Crystal & Symmetry & Theory & Formation energy [eV per atom] \\
\hline
KAl(CN2)2 & I4/mcm & DFT-r2SCAN & -0.5 \\
triclinic Sc$_{2}$Ta$_{4}$O$_{2}$Se$_{11}$ & P$\bar{1}$ & r2SCAN+rVV10 & -1.4 \\
SrSn2As2 & P-3m1 & DFT-r2SCAN & -0.6 \\
CrSe & P4/nmm & r2SCAN+rVV10 & -0.5 \\
rhombohedral PdP$_{2}$Br$_{6}$ & R$\bar{3}$ & rev-vdW-DF2 & -0.2 \\
tetragonal KAu$_{2}$Bi & P4/nmm & r2SCAN+rVV10 & -0.2 \\
monoclinic NaMo$_{2}$S$_{4}$ & P2/c & DFT-r2SCAN & -0.8 \\
MgB8O6 & C2/m & DFT-r2SCAN & -1.7 \\
rhombohedral Li$_{2}$Ag$_{2}$Sn & R$\bar{3}$m & DFT-r2SCAN & -0.3 \\
tetragonal LaGaSi & I4$_{1}$md & DFT-r2SCAN & -0.8 \\
hexagonal NaPF$_{6}$ & P6$_{3}$22 & DFT-PBEsol & -2.8 \\
NaLiIn2 & F-43m & DFT-PBE & -0.2 \\
hexagonal SrNb$_{2}$WSe$_{6}$ & P$\bar{6}$2m & r2SCAN+rVV10 & -1.2 \\
rhombohedral LiMoO$_{3}$ & R3c & DFT-PBEsol & -2.1 \\
Mg2Pd5CdPb2 & R3m & DFT-r2SCAN & -0.5 \\
cubic PtSe$_{2}$ & Fd$\bar{3}$m & DFT-r2SCAN & -0.5 \\